First-principles data

When dicarbonyl(cyclopentadienyl)cobalt adsorbed on a full inhibitor layer of aniline (bound by aniline → C6H6N* + ½ H2; 5.4 per nm²), less one molecule per cell, on bare (111) face of copper (surface cell area 1.48 nm²) is calculated with optB88-vdW//r2SCAN+rVV10 (remark: not checked against measurements), the E_ads of the molecule (negative = bound) is -0.59 eV.
When the reaction HfCp2Me2 → Hf(C5H5)2Me* + Me* (HfCp2Me2 = bis(cyclopentadienyl)dimethylhafnium) on bare (110) face of molybdenum (surface cell area 1.12 nm²) is calculated with optB88-vdW//r2SCAN+rVV10 (remark: r2SCAN+rVV10 missed its lab check on barriers; a higher saddle may lie on the way; a lower path may exist; other bonds change too), the ΔE‡ relative to the separated reactants is -1.63 eV and the largest barrier from a minimum on the path itself is 0.14 eV.
We ran rev-vdW-DF2//r2SCAN+rVV10 on the reaction [C5H7O2]* + RuCpEt(CO)2 → [C5H7O2]Ru(C5H5)Et(CO)* + CO (RuCpEt(CO)2 = dicarbonyl(cyclopentadienyl)(ethyl)ruthenium) at a full inhibitor layer of acetylacetone (enol) (bound by Hacac → C5H7O2* + ½ H2; 3.4 per nm²), less one molecule per cell, on pristine TiN(100) (surface cell area 1.78 nm²) (remark: not checked against measurements; from a constrained structure, not a true saddle; other bonds change too) and found that its ΔE‡ relative to the separated reactants is 2.98 eV.
We ran transition-state theory on rev-vdW-DF2//r2SCAN+rVV10 on the reaction F* + Hf(MeCp)2Me(OMe) → OMe* + Hf(MeCp)2MeF (Hf(MeCp)2Me(OMe) = methoxo(methyl)bis(methylcyclopentadienyl)hafnium) on HfO2 (amorphous, 6.7 surface F per nm²) (A = 1.19 nm², P = 10 Pa) (remark: not checked against measurements; one patch of a glass that a learned potential made; the slab has a lower form) and found that its E_a,des of the gaseous product at 250 °C (Arrhenius) is 0.74 eV and its log10 k_des (k_des in s⁻¹) for the gaseous product at 250 °C is 12.1.
When the reaction C3H9Si* → CH3* + C2H6Si* at a full inhibitor layer of (dimethylamino)trimethylsilane (bound by SiMe3(NMe2) → SiC3H9* + C2H6N*; 1.1 per nm²) on Ru(0001) with a (2×2) overlayer of 0.25 ML O in hcp hollow sites (surface cell area 1.76 nm²) is calculated with transition-state theory on rev-vdW-DF2//r2SCAN+rVV10 (remark: r2SCAN+rVV10 missed its lab check on layers' densities and losses; with estimated vibrations), the forward activation energy from the Arrhenius equation at 250 °C is 1.00 eV, the log10 of the forward rate constant in s⁻¹ at 250 °C is 3.2 and the log10(forward TOF / s⁻¹) at 250 °C, without the back reaction is 3.2.
When (cyclopentadienyl)tris(dimethylamido)hafnium adsorbed on a full inhibitor layer of (dimethylamino)dimethyl(octyl)silane (bound by SiMe2(nOct)(NMe2) + H* → SiC10H23* + C2H7N; 2.8 per nm²) on amorphous SiO2 surface with an OH density of 4.1 nm⁻² (surface cell area 1.45 nm²) is calculated with HSE06-D3(BJ)//r2SCAN+rVV10 (remark: not checked against measurements; one patch of a glass that a learned potential made; the slab has a lower form), the E_ads of the molecule (negative = bound) is -1.08 eV.
We ran optB88-vdW//r2SCAN+rVV10 on pentakis(dimethylamido)tantalum adsorbed on a full inhibitor layer of aniline (bound by aniline → C6H6N* + ½ H2; 2.7 per nm²) on bare (110) face of tungsten (surface cell area 1.48 nm²) (remark: not checked against measurements) and found that its E_ads of the molecule (negative = bound) is -1.22 eV.
We ran transition-state theory on optB88-vdW//r2SCAN+rVV10 on the reaction O-H* + HfCl4 → O-HfCl3* + HCl at a full inhibitor layer of 3-hexyne (bound by hexyne + H* → C6H11*; 2.7 per nm²), less one molecule per cell, on amorphous WO3 with 4.1 OH per nm² (a model of tungsten's native oxide) (1.46 nm² cell, gas at 10 Pa) (remark: not checked against measurements; one patch of a glass that a learned potential made; with estimated vibrations) and found that its k_B T² d ln k/dT for the reaction from the adsorbed state at 250 °C is 0.61 eV, its log10 of the rate constant from the adsorbed state in s⁻¹ at 250 °C is 7.3 and its log10 of the reactive sticking probability at 250 °C is -0.2.
We ran r2SCAN+rVV10 on the reaction Ru(tmm)(CO)3 → C7H5O3Ru* + H* (by C-H scission; Ru(tmm)(CO)3 = tricarbonyl(trimethylenemethane)ruthenium) at a full inhibitor layer of trimethoxy(propyl)silane (bound by Si(nPr)(OMe)3 → SiC6H15O3* + ½ H2; 1.4 per nm²) on bare (0001) face of cobalt (surface cell area 1.47 nm²) (remark: the inhibitors move aside, over an unknown barrier) and found that its r‡(C–H) for the reacting atoms is 1.69 Å, its r‡(H–Co) for the reacting atoms is 1.52 Å and its r‡(C–Co) for the reacting atoms is 1.92 Å.
When the reaction Mo(CO)6 → Mo(CO)5* + CO at a full inhibitor layer of octylphosphonic acid (bound by OctPO3H2 + NH2* → PC8H18O3* + NH3; 4.3 per nm²) on amorphous Si3N4 with 4.3×10¹⁴ cm⁻² NH2 and 4.3×10¹⁴ cm⁻² NH (A = 1.16 nm², P = 10 Pa) is calculated with transition-state theory on optB88-vdW//r2SCAN+rVV10 (remark: not checked against measurements; from a constrained structure, not a true saddle; its edge-sharing tetrahedra may be unusually reactive; one patch of a glass that a learned potential made; other bonds change too; the slab has a lower form; with estimated vibrations), the log10 of the rate constant from the adsorbed state in s⁻¹ at 250 °C is -73.3.
We ran transition-state theory on rev-vdW-DF2//r2SCAN+rVV10 on bis(ethylcyclopentadienyl)ruthenium adsorbed on a full inhibitor layer of pyridine (bound by pyridine → C5H4N* + H*; 2.0 per nm²) on amorphous MoO3 with 4.1 OH per nm² (a model of molybdenum's native oxide) (1.46 nm² cell) (remark: not checked against measurements; a structure isn't fully relaxed; one patch of a glass that a learned potential made; with estimated vibrations) and found that its Arrhenius activation energy of molecular desorption at 250 °C is 0.85 eV, its log10 of the molecular desorption rate constant in s⁻¹ at 150 °C is 8.1, its log10 of the molecular desorption rate constant in s⁻¹ at 250 °C is 10.0 and its log10 of the molecular desorption rate constant in s⁻¹ at 350 °C is 11.3.